DFT results

Calculations on tetragonal CuNpPO [P4/nmm, tetragonal] with PBEsol yield an electronic density of states near the Fermi level (within about 0.2 eV) of 1.355 states/eV per atom, a spin polarization near the Fermi level of 95.57 % and a largest on-site spin moment of 3.190 μ_B.
Calculations on Pt5NiPd4 [P4/mmm] with TASK yield an electronic density of states near the Fermi level (within about 0.2 eV) of 1.135 states/eV per atom, a spin polarization near the Fermi level of -42.85 % and a largest on-site spin moment of 1.057 μ_B.
Calculations on rhombohedral Al4CuNi2 [R-3m, rhombohedral] with SOGGA yield an electronic density of states near the Fermi level (within about 0.2 eV) of 0.473 states/eV per atom.
With BEEF-vdW, we obtain for trigonal W7V2 [P-3m1, trigonal] an electronic density of states near the Fermi level (within about 0.2 eV) of 0.392 states/eV per atom.
With r2SCAN, we obtain for trigonal CoRuAcO6 [P312, trigonal] (-2% isotropic strain within the (10-10) plane) an electronic density of states near the Fermi level (within about 0.2 eV) of 0.371 states/eV per atom, a spin polarization near the Fermi level of 99.99 %, a largest on-site spin moment of 1.642 μ_B, an energy difference ΔE with respect to the unstrained lattice of 7.090 meV per atom and an average in-plane stress (tensile positive) of -4.163 GPa.
Calculations on tetragonal Ni2PtCoSi4 [I4mm, tetragonal] with r2SCAN yield an electronic density of states near the Fermi level (within about 0.2 eV) of 0.295 states/eV per atom.
Calculations on monoclinic PdPtGeSi [Pm, monoclinic] (uniaxially strained by -2% along [001]) with r2SCAN yield an electronic density of states near the Fermi level (within about 0.2 eV) of 0.235 states/eV per atom, an energy difference ΔE with respect to the unstrained lattice of 2.933 meV per atom and a uniaxial stress σ (positive in tension) of -3.141 GPa.
With r2SCAN, we obtain for orthorhombic W2ZrC3 [Immm, orthorhombic] an electronic density of states near the Fermi level (within about 0.2 eV) of 0.418 states/eV per atom.
With PBEsol, we obtain for Ti3Ni4 [I4/mmm] (on the lattice of Ti3Pd4) an electronic density of states near the Fermi level (within about 0.2 eV) of 1.032 states/eV per atom, a shear modulus (VRH average) of 37.98 GPa, a VRH Young's modulus of 92.46 GPa, an elastic modulus C11 of 94.54 GPa, an elastic modulus C12 of 52.78 GPa and an elastic modulus C13 of 26.20 GPa.
With PBEsol, we obtain for rhombohedral AlMo3Nb3Ta [R3, rhombohedral] (-0.75% isotropic strain within the (11-20) plane) an electronic density of states near the Fermi level (within about 0.2 eV) of 0.595 states/eV per atom, an energy difference ΔE with respect to the unstrained lattice of 2.279 meV per atom and an average in-plane stress (tensile positive) of -2.617 GPa.
With r²SCAN+D3(BJ), we obtain for CaMgCu2As2 [P-3m1] (on the lattice of CaMgCu2P2) an electronic density of states near the Fermi level (within about 0.2 eV) of 0.062 states/eV per atom.
Calculations on Co4NiPt4Cu [Cm] with HSE06 yield an electronic density of states near the Fermi level (within about 0.2 eV) of 0.339 states/eV per atom, a spin polarization near the Fermi level of -20.39 % and a largest on-site spin moment of 2.306 μ_B.
Calculations on gamma-Ni3Mo (-1.2% isotropic strain within the (010) plane) with HSE06 yield an electronic density of states near the Fermi level (within about 0.2 eV) of 0.473 states/eV per atom, an energy difference ΔE with respect to the unstrained lattice of 4.984 meV per atom and an average in-plane stress (tensile positive) of -5.945 GPa.
Calculations on CaAuAl4Ge2 [R-3m] with r2SCAN yield an electronic density of states near the Fermi level (within about 0.2 eV) of 0.158 states/eV per atom.
With mBEEF, we obtain for monoclinic PtNb [P2/m, monoclinic] (shear strain of +3.38% between the [001] and [010] directions) an electronic density of states near the Fermi level (within about 0.2 eV) of 0.506 states/eV per atom, an energy difference ΔE with respect to the unstrained lattice of 5.608 meV per atom and a shear stress σs of 3.348 GPa.
With r2SCAN, we obtain for cubic ReCuPb2O6 [Fm-3m, cubic] an electronic density of states near the Fermi level (within about 0.2 eV) of 0.511 states/eV per atom, a spin polarization near the Fermi level of -18.36 % and a largest on-site spin moment of 0.330 μ_B.
With r2SCAN, we obtain for trigonal PdCo2Si2 [P3m1, trigonal] (lattice parameters set to Co2NiSi2 values) an electronic density of states near the Fermi level (within about 0.2 eV) of 0.580 states/eV per atom, a spin polarization near the Fermi level of -39.11 % and a largest on-site spin moment of 2.075 μ_B.
Calculations on orthorhombic Ni3MoGe2Si2 [Amm2, orthorhombic] with rMS-RPBEl yield an electronic density of states near the Fermi level (within about 0.2 eV) of 0.565 states/eV per atom.
Calculations on rhombohedral Ru3IrZr2 [R-3m, rhombohedral] (+0.75% isotropic strain within the (0001) plane) with r2SCAN (remark: doubtful: the average over energy may be far from the value at the Fermi level itself, and can even change the other way) yield an electronic density of states near the Fermi level (within about 0.2 eV) of 1.097 states/eV per atom.
With OFR2, we obtain for orthorhombic Al4AgCoRu3 [Fmm2, orthorhombic] (+3.6% isotropic strain within the (001) plane) (remark: doubtful: the average over energy may be far from the value at the Fermi level itself, and can even change the other way) an electronic density of states near the Fermi level (within about 0.2 eV) of 0.419 states/eV per atom.
Calculations on tetragonal Bi2PbMg [P4/mmm, tetragonal] with r2SCAN yield an electronic density of states near the Fermi level (within about 0.2 eV) of 0.444 states/eV per atom and an average vF of 8.988 10⁵ m/s.
With HSE06, we obtain for rhombohedral Sn2CoAg5 [R3m, rhombohedral] an electronic density of states near the Fermi level (within about 0.2 eV) of 0.203 states/eV per atom, a spin polarization near the Fermi level of -3.44 % and a largest on-site spin moment of 2.055 μ_B.
With PBEsol, we obtain for Mn6Bi2P [P-62m] (remark: doubtful: it relaxed to a cell whose proportions differ from the given one's by over 8%) an electronic density of states near the Fermi level (within about 0.2 eV) of 0.647 states/eV per atom, a spin polarization near the Fermi level of -39.20 % and a largest on-site spin moment of 2.952 μ_B.
With r2SCAN, we obtain for tetragonal Ga5CoU [P4/mmm, tetragonal] an electronic density of states near the Fermi level (within about 0.2 eV) of 0.459 states/eV per atom.
Calculations on cubic Ir2Ta [Fd-3m, cubic] with WC yield an electronic density of states near the Fermi level (within about 0.2 eV) of 1.202 states/eV per atom.
Calculations on tetragonal PtRh5Co2 [I4/mmm, tetragonal] with PBEsol yield an electronic density of states near the Fermi level (within about 0.2 eV) of 1.301 states/eV per atom, a spin polarization near the Fermi level of -14.73 %, a largest on-site spin moment of 1.859 μ_B, an E_MCA (positive: easy axis, negative: easy plane) of -0.055 meV per atom, a MAE density (easy axis if positive) of -0.679 MJ/m³ and an orbital moment of the most magnetic element of 0.072 μ_B.
Calculations on orthorhombic W3Al [Immm, orthorhombic] with LDA yield an electronic density of states near the Fermi level (within about 0.2 eV) of 0.663 states/eV per atom and an average vF of 4.079 10⁵ m/s.
With MVS, we obtain for orthorhombic Bi3RbCs [Fmmm, orthorhombic] (lattice parameters set to CsKBi3 values) an electronic density of states near the Fermi level (within about 0.2 eV) of 0.131 states/eV per atom.
Calculations on V2Re7 [P-3m1] with PBEsol yield an electronic density of states near the Fermi level (within about 0.2 eV) of 0.815 states/eV per atom.
Calculations on orthorhombic Pd3Tl2Se4 [Fmmm, orthorhombic] (lattice parameters set to Tl2Ni3Se4 values) with r2SCAN yield an electronic density of states near the Fermi level (within about 0.2 eV) of 0.116 states/eV per atom.
Calculations on tetragonal PdPtCo2Si2 [P-4m2, tetragonal] with PBEsol yield an electronic density of states near the Fermi level (within about 0.2 eV) of 0.572 states/eV per atom, a shear modulus (VRH average) of 73.35 GPa, a VRH Young's modulus of 196.8 GPa, an elastic modulus C11 of 299.1 GPa, an elastic modulus C12 of 186.8 GPa and an elastic modulus C13 of 135.5 GPa.
With HSEsol, we obtain for hexagonal SnMn4C2As [P-6m2, hexagonal] (remark: not the ground state) an electronic density of states near the Fermi level (within about 0.2 eV) of 0.379 states/eV per atom, a spin polarization near the Fermi level of 4.55 % and a largest on-site spin moment of 3.454 μ_B.